Calculated properties

## α-cristobalite SiO2(101) with 4.9 Q³ silanols/nm², surface O atom (bonded to Si, and to Hf of the adsorbate; 0.1 Å above the adsorbate-free surface's top heavy atom) beside the adsorbed product of the step O-Hf(MeCp)2(OMe)* + H2O + H2O → O-Hf(MeCp)2(OH)* + MeOH + H2O (earlier: Hf(MeCp)2Me(OMe) binds at O-H and loses Me as CH4), coverage 0.61 × 10¹⁴ cm⁻²
r2SCAN on r2SCAN+rVV10 geometries results
remark: the product may have lower forms
ground-state Bader charge of O: -1.46 e
Bader charge on O in the core-hole state, including the charge of the hole: -0.84 e

## monoclinic HfO2 (space group P21/c), Si on Hf's site next to interstitial H, charge +1
r2SCAN results
atoms-in-molecules (AIM) charge of one oxygen atom 3.2 Å from the defect's center: -1.29 e
atoms-in-molecules (AIM) charge of one hafnium atom 3.3 Å from the defect's center: 2.63 e
Hf Bader charge averaged over 2 atoms located 3.4 Å from the center of the defect: 2.66 e
atoms-in-molecules (AIM) charge of one oxygen atom 3.4 Å from the defect's center: -1.29 e
atoms-in-molecules (AIM) charge of one hafnium atom 3.5 Å from the defect's center: 2.66 e
atoms-in-molecules (AIM) charge of one hafnium atom 3.7 Å from the defect's center: 2.64 e

## hydroxylated (0001) surface of α-Al2O3 with a bridging OH density of 15.3 nm⁻², O atom (in a molecule with no bond to the surface; bonded to C; accepting 2 H bonds from O) of intact adsorbed acetylacetone (enol), coverage 0.73 × 10¹⁴ cm⁻²
r2SCAN on r2SCAN+rVV10 geometries results
ground-state Bader charge of O: -1.21 e